## I4/mcm Ta5Ge3(101) on P-62m Pt2Ge(11-21)
r2SCAN+rVV10 results
work of separation: 3.71 J/m²
minimum interfacial distance: 2.53 Å
ΔΦ (Ta₅Ge₃ relative to Pt₂Ge): -1.25 eV

## Cmcm TiSi₂ (010)/F4̄3m BP (110) interface
r2SCAN+rVV10 results
remark: this method failed a lab check: work of separation
work of separation: 2.42 J/m²

## Im3̄m Fe (111)/I4/mmm Bi₂O₂Te (101) interface
r2SCAN+rVV10 results
remark: this method failed a lab check: work of separation
work of separation: 1.77 J/m²

## P6₃/mmc WSe₂ (0001)/R3m MoS₂ (0001) interface
r2SCAN+rVV10 results
work of separation: 0.36 J/m²
minimum interfacial distance: 3.65 Å
interfacial dipole energy: -0.12 eV

## P6/mmm TaB2(0001) on Fm-3m SrO(100)
r2SCAN+rVV10 results
remark: this method failed a lab check: work of separation
work of separation: 1.24 J/m²

## Pm3̄m TiRu (110)/P6̄2m SrAs (101̄0) interface
r2SCAN+rVV10 results
remark: this method failed a lab check: work of separation
work of separation: 2.21 J/m²

## P3̄m1 HfS₂ (0001)/Ibam SiS₂ (100) interface
r2SCAN+rVV10 results
work of separation: 0.13 J/m²
minimum interfacial distance: 3.52 Å
interfacial dipole energy: 0.08 eV

## P-62m Pt2Ge(10-10) on C2/c MgGeO3(110)
r2SCAN+rVV10 results
remark: this method failed a lab check: work of separation
work of separation: 0.83 J/m²